Simulation summary

Calculations on the reaction Mo(C6H6)(CO)3* → Mo(cyclo[CCHCHCHCHCH])(CO)3* + H* on Mo(110) precovered with 11.4 H per nm² (1.75 nm² cell) with harmonic transition-state theory on rev-vdW-DF2 (remark: this method missed its lab check on clean surfaces' barriers; the barrier may be too high, as the path starts above the reactants' lowest state; may be too fast, as any rise to the separated fragments isn't counted) yield a log10 of the forward rate constant in s⁻¹ (200 °C) of -8.8, a log10 of the forward rate constant in s⁻¹ (300 °C) of -4.7, a log10 of the forward rate constant in s⁻¹ (400 °C) of -1.9 and a log10 of the reaction probability per collision from the gas (300 °C, if the layer doesn't block it) of 0.0.

With r2SCAN+rVV10//rev-vdW-DF2, we obtain for the reaction Ru(EtCp)(dmpd)* → Ru(EtCp)* + dmpd* on Ru(0001) precovered with 7.5 CO per nm² (1.59 nm² cell, dmpd: 2,4-dimethylpentadienyl) (remark: the same calculation in rev-vdW-DF2 missed its lab check on clean surfaces' barriers; the barrier may be too high, as the path starts above the reactants' lowest state; any barrier to entering the layer is left out; DFT didn't follow the whole path) an energy of the transition state relative to the gas-phase reactant of -0.62 eV.

Calculations on an O atom (bonded to 3 Ga; 2.36 Å from the defect) at an O vacancy (charge +2; the missing O was bonded to 1 In and 2 Ga; nearest metals In at 1.9 Å, Ga at 2.0 Å, Ga at 2.6 Å, Ga at 2.7 Å and In at 3.3 Å) in In-Ga-O in the amorphous phase (In:Ga at. ratio 1:5) with HSE06 on r2SCAN geometries (remark: such values missed their lab check; a learned potential made the glass; includes a lasting rearrangement of the glass) yield a quadrupole coupling C_Q of ¹⁷O of 7.05 MHz.

With r2SCAN+rVV10, we obtain for the reaction Si-O + HCl → Si-Cl + H-O of one molecule with one Si-O bond in a-Si4O5N2 (at one 1.62 Å bond picked as typical, with the attacked Si bonded to 3 O and 1 N, and the leaving O to 2 Si at an angle of 124° to the bond, with the molecule beside it, before it reacts) (remark: a learned potential made the glass) a Bader charge of the attacked Si of 3.24 e, a Bader charge of the leaving O of -1.63 e, a Bader charge of the molecule's Cl of -0.50 e and a Bader charge of the transferred H of 0.42 e.

Calculations on a N_{O} center in bixbyite diindium trioxide (net spin 0 μB at charge +5 and 1 μB at charge +4) with HISS (remark: it has rearranged away from the named sites; an unsure charge correction; the same atoms are lower as another defect; the host also self-traps holes; such barriers missed their lab check, and real ones can be far lower) yield a classical capture barrier from the configuration-coordinate curves (hole capture at charge +4) of 0.17 eV and a Marcus capture barrier (hole capture at charge +4) of 0.16 eV.

With transition-state theory on rev-vdW-DF2//r2SCAN+rVV10, we obtain for the reaction O-AlMe2* + iPrOH → O-AlMe(OiPr)* + CH4 (co-reactant's ligand exchange; following O-H* + AlMe3 → O-AlMe2* + CH4; the grafted Al is bonded to one O and one OH of the surface) on α-cristobalite SiO2(101) with 4.9 single silanols per nm² (1.63 nm² cell) (remark: r2SCAN+rVV10 missed its lab check on barriers) a log10 of the rate constant of crossing the barrier in s⁻¹ (from the adsorbed state, 100 °C) of 3.3, a log10 of the rate constant of crossing the barrier in s⁻¹ (from the adsorbed state, 200 °C) of 5.3, a log10 of the rate constant of crossing the barrier in s⁻¹ (from the adsorbed state, 300 °C) of 6.6 and a log10 of the rate constant of crossing the barrier in s⁻¹ (from the adsorbed state, 400 °C) of 7.6.

With DFT (r2SCAN), we obtain for monoclinic Hf0.5Zr0.5O2 (P21/c) with uncompensated O vacancies on 3.12% of O sites (clamped to the polar phase's (111) plane at 0% biaxial strain, in its own lowest orientation, one quasi-random Hf16Zr16O62 cell) (remark: not checked against measurements; the monoclinic phase is strongly distorted) an energy relative to the polar Pca21 film of 34.0 meV per formula unit.

Calculations on a Co_{Mg} center in MgO2Zn (Pmc2_1, no. 26) (an ordered alloy) with hybrid DFT (HSE06) (remark: less sure for a partly filled d or f shell; the host's gap may be too narrow; this method missed its lab check) yield a transition level above valence band (+1/0) of 1.63 eV and a transition level below conduction band (+1/0) of 2.24 eV.

With r2SCAN+rVV10, we obtain for (0001)-oriented wurtzite Al0.67Sc0.33N between short-circuited titanium-terminated TiN(111) electrodes (8 cation planes thick, ordered alloy with zigzag chains of the rarer cation, rock-salt TiN strained to fit the film, single domain, with 1/3 F added for each outermost cation at its top interface) (remark: not checked against measurements; the electrode is strained by up to 5.6%; an interface reacted) an energy difference between the polarities (polarized up minus down) of -0.48 J/m² and a voltage on the top electrode that makes both polarities equally stable (to first order) of 0.21 V.

With r2SCAN+rVV10, we obtain for the reaction Ge-O + HCl → Ge-Cl + H-O of one molecule with one Ge-O bond in a-GeO2 (at one 1.75 Å bond picked for a low transition state, with the attacked Ge bonded to 4 O, and the leaving O to 2 Ge at an angle of 128° to the bond, with the molecule beside it, before it reacts) (remark: a learned potential made the glass) a Bader charge of the attacked Ge of 2.51 e, a Bader charge of the leaving O of -1.24 e, a Bader charge of the molecule's Cl of -0.36 e and a Bader charge of the transferred H of 0.35 e.

With hybrid DFT (HSE06), we obtain for the Ga_{Mg}–Li_{Mg} complex in magnesium monoxide (MgO) (Fm-3m, no. 225) (charge -1, spin 1/2, about C2v symmetry, nucleus: Ga with 4 O at 2.03 to 2.19 Å, part of the defect and with the most spin) (remark: this charge is never the stable one) a quadrupole coupling eQVzz/h of ⁶⁹Ga of 9.35 MHz, a field-gradient asymmetry η of 0.02, a net spin on the atom (in its Voronoi cell) of 0.398 electrons, a net s spin on the atom (in its PAW sphere) of 0.372 electrons, a net p spin on the atom (in its PAW sphere) of 0.028 electrons and a net d spin on the atom (in its PAW sphere) of -0.003 electrons.

With r2SCAN+rVV10//rev-vdW-DF2, we obtain for Cp–SiH bond breaking, cyclo[CH(SiH)CHCHCHCH]* → (Cp)* + SiH*, on Si/Ti-terminated C54 TiSi2 (131) (lattice parameters a < b < c) (remark: not checked against measurements) a reaction energy (each species adsorbed separately) of -0.98 eV.